Computed values

formula	space group	case	theory	remark	result
a-In-Ga-Zn-O (In:Ga:Zn = 5:1:3) containing an O_i defect	-	at a site where it rests at charge 0 as a peroxide ion, with O bonded to Ga at 1.87 Å, In at 2.20 Å, and O bonded to Zn at 1.98 Å, Zn at 2.07 Å	r2SCAN	a learned potential made the glass; not checked against measurements, and a related check on crystals missed; one site in one model	ε(0/2-) − E$_{v}$ 0.66 eV
excess Pb atom dissolved in porous OSG (SiCOH) at two methyl groups per three Si	-	mean over cells' lowest sites	PBEsol on r2SCAN geometries	not checked against measurements; the glass is a bond-switching model	ε(2+/+) − E$_{v}$ 1.65 eV; ε(+/0) − E$_{v}$ 3.04 eV
monoclinic HfO2	P21/c	As on Hf's site, in its lowest form at each charge	r2SCAN	not checked against measurements	ε(+/-) − E$_{v}$ 1.57 eV; shift per unit pressure of the (+1/-1) defect level measured from the valence band edge, E$_{T}$ − E$_{V}$ 35 meV/GPa; d(E$_{C}$ − E$_{T}$)/dp, +1/-1 level -30 meV/GPa
ferroelectric LiNbO$_{3}$	R3c	C$_{i}$	DD-RSH-CAM	a lower state may be missing; this method missed its lab check	ε(3+/0) − E$_{v}$ 4.84 eV; E$_{c}$ − ε(3+/0) 1.45 eV
YAG (Y$_{3}$Al$_{5}$O$_{12}$)	Ia$\bar{3}$d	Ni$_{Al}$, on the 16a site with 6 O neighbours at a mean 1.92 Å	HSE06	less sure for a partly filled d or f shell; the host's gap may be too narrow; this method missed its lab check	ε(+/0) − E$_{v}$ 1.48 eV; E$_{c}$ − ε(+/0) 4.81 eV; ε(0/-) − E$_{v}$ 2.10 eV; E$_{c}$ − ε(0/-) 4.20 eV
bixbyite In$_{2}$O$_{3}$	-	Cu$_{i}$	r2SCAN with HSE06 band edges	a lower state may be missing; less sure for a partly filled d or f shell; an unsure finite-size correction; the carriers may be the host's own; a charge may not be stable; the host's gap may be too narrow	ε(3+/2+) − E$_{v}$ 0.30 eV; E$_{c}$ − ε(3+/2+) 2.30 eV
B-Ta2O5	C2/c	Sn on Ta's site	DD-RSH-CAM	this method missed its lab check	ε(0/-) − E$_{v}$ 1.84 eV; E$_{c}$ − ε(0/-) 3.82 eV
Ru on Pd's site in free-standing monolayer PdSe2 (pentagonal)	-	-	r2SCAN+rVV10	such values missed their lab check	ε(+/0) − E$_{v}$ -0.29 eV; E$_{c}$ − ε(+/0) 1.90 eV; defect level ε(+1/0) with respect to the vacuum level -5.91 eV; ε(0/-) − E$_{v}$ 1.17 eV; E$_{c}$ − ε(0/-) 0.44 eV; defect level ε(0/-1) with respect to the vacuum level -4.44 eV